rhombohedral InMn₂SbO₆ in R3; r2SCAN+U; calculated energy gap: 1.42 eV
trigonal GeSi₁₁C₁₂ in P31m; r2SCANh; formation energy from the elements: -0.25 eV per atom
skutterudite Ru₄PrAs₁₂; DFT-r2SCAN (remark: 4f moments left out); magnetization M: 0.00 Bohr magnetons per atom
rhombohedral Hf₂GeTe₂ in R3̄m, (0001) surface; r2SCAN+D4; E_vac − E_F: 5.07 eV
orthorhombic Fe₃MoB₄ in Pmmn; DFT-r2SCAN (remark: the magnetic order is undecided); magnetization M: 0.00 Bohr magnetons per atom
monoclinic Mn₅Y₆CaO₁₈ in P2₁; r2SCAN+U; formation energy from the elements: -3.09 eV per atom
monoclinic AlZn₇Cu₁₆BiGe₇S₃₂ in Cm; B3LYP; formation energy from the elements: -0.59 eV per atom
Cs2ThRu4Si2P2 in I4/mmm; r2SCAN+rVV10; mass per unit volume: 5.91 g/cm3; energy above the convex hull of competing phases: 8 meV atom⁻¹; energy of cohesion: 5.47 eV per atom; density of states at the Fermi level: 0.43 per eV per atom
orthorhombic ScTlSiSeS₃ in P2₁2₁2₁; DFT-HSE06; calculated energy gap: 2.74 eV
monoclinic Ca₃Ba₂Si₂N₆ in C2/m, (112̄) surface; DFT-r2SCAN; valence band maximum below the vacuum level: 2.00 eV
monoclinic CaGeSiO₅ in C2/c, (100) surface; DFT-r2SCAN; valence band maximum below the vacuum level: 6.93 eV
orthorhombic NiSc₂As in Cmcm; DFT-r2SCAN; mean atomic volume: 19.0 Å3/atom
tetragonal BeMgSe₂ in I4̄2d; r2SCAN+U, scaled to measurement; Mn²⁺ luminescence energy from r2SCAN+U: 2.15 eV
trigonal Au₂Ir₂Ti₃C₂ in P3̄m1; DFT-r2SCAN; mean atomic volume: 13.4 Å3/atom
orthorhombic Al₃Pt₅ in Cmmm, (110) surface; DFT-r2SCAN; E_vac − E_F: 4.77 eV
rhombohedral Ga₃AsTe₃ in R3m; r2SCAN+rVV10; formation energy from the elements: -0.37 eV per atom
monoclinic Ca₃C₁₈F₂ in Cm; r2SCAN+rVV10; elastic shear modulus: 86 GPa; modulus of elasticity: 215 GPa
orthorhombic In₃CdGeN₅ in C222₁; DFT-HSE06; calculated energy gap: 0.95 eV
orthorhombic Al₈O₇Cl₈ in Cmm2; r2SCAN+rVV10; mean atomic volume: 15.3 Å3/atom
CsNaMg8Sb2Te6 in P-3m1; optB86b-vdW; magnetization M: 0.00 Bohr magnetons per atom
rhombohedral Zn₄CuLaSr₃Na₂Si₅ in R3m; r2SCAN+rVV10; mean specific surface energy of the Wulff polyhedron: 0.56 J m-2; area fraction of the dominant facet family in the Wulff shape: 66 %; flatness of the equilibrium crystal shape: 3.9; elongation of the Wulff polyhedron: 1; Wulff crystal sphericity: 0.69; ΔE_f (5 nm particle): -0.297 eV per atom
tetragonal NiYGe in I4₁md, (112) surface; DFT-r2SCAN; r²SCAN adsorption energy E_ads of molecularly adsorbed CH₄: -0.18 eV
Ba3H2Si2O6 in R-3m; DD-RSH-CAM; bandgap calculated with the DD-RSH-CAM functional: 7.65 eV
orthorhombic KIn(CO₃)(OH)₂ in Cmcm; r2SCAN+rVV10; magnetization M: 0.00 Bohr magnetons per atom
trigonal Ni₉BC₄N in P3m1, elements: metals; DFT-r2SCAN; formation energy of the most stable exchange antisite pair: 6.30 eV
InTa4S8 in R3m; DFT-r2SCAN (remark: the magnetic order is undecided); maximum on-site magnetic moment: 0.20 μ_B; volume magnetization μ_0M: 0.04 T; energy by which FM order is favored over the best competing order: 0.0 meV per magnetic atom
In6WO12 in R-3; DFT-r2SCAN; magnetization M: 0.00 Bohr magnetons per atom
AuZn7Al7SnP8S8 in R3m; r2SCANh; mean atomic volume: 20.5 Å3/atom
tetragonal NbHf₄Mg₃N₈ in P4̄m2; DFT-r2SCAN; bulk modulus: 233 GPa
trigonal Ga₂Li₈As₂S₃ in P3̄m1, neutral sulfur-site vacancy (V_S), S-rich; DFT-r2SCAN; E_f: 5.21 eV
monoclinic Zn₈B₁₂O₂₅ in Cm; r2SCAN+rVV10; magnetization M: 0.00 Bohr magnetons per atom
orthorhombic Be₃SeS₂ in Cmc2₁; r2SCAN, on the structure from HSE06; r2SCAN electronic dielectric constant ε_∞: 5.17